Ce3PdIn11 (P4/mmm): calculated and measured properties

Band gap. Calculations give 0.00 eV with r2SCAN meta-GGA. In the lab it is 0 eV (a metal, no gap).